According to GGA-PBEsol, randomly distributed H interstitials in NiAl (nickel monoaluminide) (#221) (2.8 defects per 100 lattice sites) has a typical nearest-neighbor distance d(H–H) of 4.72 Å, a typical shortest H–Al distance for each H atom of 2.05 Å, a typical shortest H–Ni distance for each H atom of 1.58 Å, a typical nearest-neighbor distance d(Al–Al) of 2.84 Å, a typical shortest Al–Ni distance for each Al atom of 2.46 Å and a typical nearest-neighbor distance d(Ni–Ni) of 2.85 Å.

At the GGA-PBEsol level, randomly distributed H interstitials in NiSi2 (nickel disilicide) (#225) (12.1 defects per 100 lattice sites) (remark: many defects may have changed form on relaxing; not fully relaxed) shows a typical nearest-neighbor distance d(H–H) of 3.68 Å, a typical shortest H–Ni distance for each H atom of 2.64 Å, a typical shortest H–Si distance for each H atom of 1.61 Å, a typical nearest-neighbor distance d(Ni–Ni) of 3.72 Å, a typical shortest Ni–Si distance for each Ni atom of 2.29 Å and a typical nearest-neighbor distance d(Si–Si) of 2.59 Å.